Relaxed structures from a DFT study of the aqueous cleavage of the Si-O bond of Si(CH3)(OH)2-OSi(OH)3 (a cluster model of a low-k organosilicate) by HF2⁻ with NH4⁺; 3 further explicit waters, its parts already together

They can include metastable forms and fragments. Learned potentials proposed many of the starting structures.

The reactants' complex (1 C, 2 F, 19 H, 1 N, 9 O and 2 Si atoms, singlet), relaxed in B3LYP-D4 in a continuum of water:
34
pbc="F F F"
C -2.589 2.226 2.252
Si -1.219 1.584 1.208
O -0.316 0.483 2.045
O -0.274 2.831 0.713
O -1.862 0.816 -0.096
Si -1.792 -0.009 -1.485
O -1.049 -1.452 -1.25
O -3.352 -0.189 -1.951
O -1.012 0.785 -2.675
F 2.048 2.192 -0.498
F 1.632 1.069 -2.442
N 1.693 -1.672 -1.974
O 2.31 0.478 1.632
O 2.242 -2.163 0.769
O -0.466 -2.122 1.28
H -3.223 1.396 2.604
H -3.224 2.922 1.681
H -2.196 2.757 3.134
H 0.682 0.511 1.939
H 0.569 2.64 0.241
H -0.931 -1.778 -0.317
H -3.536 -0.681 -2.764
H -0.034 0.907 -2.613
H 1.853 1.644 -1.461
H 2.09 -1.906 -1.04
H 0.661 -1.767 -1.901
H 1.894 -0.682 -2.211
H 2.069 -2.298 -2.692
H 2.362 1.048 0.836
H 2.417 -0.445 1.307
H 2.77 -2.868 1.172
H 1.307 -2.327 1.04
H -1.011 -2.707 1.827
H -0.514 -1.222 1.692

The products' complex (1 C, 2 F, 19 H, 1 N, 9 O and 2 Si atoms, singlet), relaxed in B3LYP-D4 in a continuum of water:
34
pbc="F F F"
C 0.189 -3.623 2.744
Si 0.339 -2.406 1.38
O -1.084 -2.218 0.589
O 0.975 -0.965 1.808
O -1.469 0.294 -0.233
Si -1.062 0.744 -1.753
O -1.715 -0.343 -2.773
O -1.673 2.223 -2.154
O 0.538 0.939 -1.942
F 1.405 -3.013 0.31
F -0.418 1.134 1.895
N 1.294 2.894 0.849
O -0.214 4.349 -1.087
O 2.427 0.369 -0.132
O -1.396 -2.949 -2.109
H -0.207 -4.58 2.368
H 1.17 -3.811 3.207
H -0.496 -3.246 3.521
H -1.31 -1.302 0.268
H -1.079 0.737 0.59
H -1.617 -1.31 -2.567
H -2.634 2.329 -2.218
H 1.209 0.663 -1.263
H 0.398 -0.137 1.916
H 1.986 2.268 0.41
H 0.803 3.456 0.118
H 0.598 2.28 1.349
H 1.763 3.518 1.512
H -0.766 3.66 -1.521
H 0.321 4.725 -1.803
H 3.192 -0.122 -0.468
H 2.036 -0.19 0.579
H -1.313 -2.883 -1.133
H -2.19 -3.484 -2.261

An intermediate (1 C, 2 F, 19 H, 1 N, 9 O and 2 Si atoms, singlet), relaxed in B3LYP-D4 in a continuum of water:
34
pbc="F F F"
C -2.45 0.319 -2.043
Si -1.501 -0.329 -0.583
O -1.027 -1.932 -0.412
O 0.141 -0.207 -1.683
O -0.849 0.765 0.473
Si 0.117 1.038 1.747
O 1.649 1.331 1.277
O 0.114 -0.259 2.747
O -0.424 2.327 2.601
F -2.902 -0.603 0.407
F 2.433 -0.437 -0.471
N 1.391 -2.346 1.097
O 0.791 2.141 -2.748
O 3.341 1.549 -1.97
O -2.342 -1.344 2.985
H -2.533 -0.471 -2.807
H -1.94 1.174 -2.513
H -3.466 0.628 -1.759
H -1.671 -2.463 0.079
H 0.281 0.692 -2.101
H 2.033 0.698 0.612
H -0.772 -0.675 2.925
H -0.544 3.171 2.142
H 1.013 -0.391 -1.225
H 1.857 -3.232 1.308
H 0.523 -2.496 0.55
H 1.13 -1.849 1.964
H 2.001 -1.717 0.521
H 1.748 2.043 -2.509
H 0.473 2.893 -2.225
H 3.898 1.216 -2.69
H 3.094 0.751 -1.436
H -2.909 -0.897 3.632
H -2.699 -1.088 2.108

An intermediate (1 C, 2 F, 19 H, 1 N, 9 O and 2 Si atoms, singlet), relaxed in B3LYP-D4 in a continuum of water:
34
pbc="F F F"
C -1.328 -1.452 -2.142
Si 0.304 -1.269 -1.238
O 0.663 -2.264 0.114
O 1.483 -0.16 -1.784
O -0.254 -0.055 -0.124
Si -1.447 0.745 0.567
O -0.858 1.705 1.755
O -2.203 1.798 -0.477
O -2.619 -0.239 1.153
F 1.105 -2.489 -2.246
F 1.751 1.905 1.587
N 1.726 -0.718 2.239
O 1.851 2.167 -0.818
O -0.282 3.485 -1.537
O -1.457 -2.603 1.837
H -2.098 -1.806 -1.437
H -1.664 -0.466 -2.505
H -1.296 -2.145 -2.994
H 1.112 -3.089 -0.124
H 2.106 -0.516 -2.434
H 0.124 1.851 1.742
H -2.728 1.408 -1.193
H -2.287 -1.119 1.468
H 1.827 2.065 0.237
H 1.795 0.292 1.956
H 2.646 -1.061 2.535
H 1.077 -0.799 3.029
H 1.369 -1.298 1.447
H 1.713 1.228 -1.216
H 1.043 2.718 -1.091
H -0.359 4.36 -1.126
H -1.041 2.962 -1.184
H -0.659 -2.537 1.258
H -1.113 -2.605 2.743

An intermediate (1 C, 2 F, 19 H, 1 N, 9 O and 2 Si atoms, singlet), relaxed in B3LYP-D4 in a continuum of water:
34
pbc="F F F"
C -1.085 -3.125 0.001
Si -0.48 -1.998 -1.367
O 1.149 -1.505 -1.42
O -1.562 -1.471 -2.563
O -0.824 -0.516 -0.405
Si -1.588 0.902 -0.562
O -2.597 0.872 -1.853
O -2.534 1.268 0.728
O -0.478 2.117 -0.682
F -0.041 -3.35 -2.423
F -0.932 1.163 3.088
N 2.45 1.421 1.234
O 0.401 -0.507 1.964
O 1.871 1.064 -1.51
O 0.367 3.333 1.678
H -0.457 -3.004 0.898
H -2.109 -2.839 0.293
H -1.084 -4.189 -0.276
H 1.701 -2.113 -1.934
H -1.605 -2.057 -3.332
H -2.431 0.045 -2.369
H -2.102 1.357 1.598
H 0.393 1.842 -1.072
H 0.379 -1.388 2.372
H 2.004 0.577 1.63
H 1.852 2.238 1.486
H 2.458 1.328 0.197
H 3.4 1.535 1.599
H -0.021 -0.6 1.058
H -0.357 0.424 2.671
H 2.327 1.272 -2.339
H 1.639 0.094 -1.546
H -0.105 2.795 2.339
H -0.002 3.018 0.821

An intermediate (1 C, 2 F, 19 H, 1 N, 9 O and 2 Si atoms, singlet), relaxed in B3LYP-D4 in a continuum of water:
34
pbc="F F F"
C -0.941 -2.976 0.119
Si -0.421 -1.807 -1.227
O 1.11 -1.089 -1.136
O -1.541 -1.143 -2.27
O -0.988 -0.289 -0.044
Si -2.057 0.964 -0.35
O -3.492 0.388 -0.884
O -2.395 1.706 1.048
O -1.395 1.946 -1.468
F 0.111 -2.969 -2.354
F -0.423 2.249 2.527
N 1.827 2.264 1.115
O -0.116 -0.346 2.358
O 1.261 1.612 -1.621
O 2.409 -0.577 1.285
H -0.386 -2.77 1.048
H -2.01 -2.843 0.345
H -0.768 -4.025 -0.163
H 1.766 -1.556 -1.678
H -1.58 -1.564 -3.141
H -3.383 -0.23 -1.627
H -1.629 1.995 1.643
H -0.412 1.896 -1.597
H 0.841 -0.488 2.18
H 2.275 1.362 1.348
H 1.629 2.245 0.096
H 2.458 3.039 1.336
H 0.927 2.349 1.667
H -0.643 -0.353 0.93
H -0.198 0.62 2.579
H 1.749 1.82 -2.431
H 1.298 0.63 -1.518
H 3.098 -1.232 1.472
H 2.022 -0.827 0.414
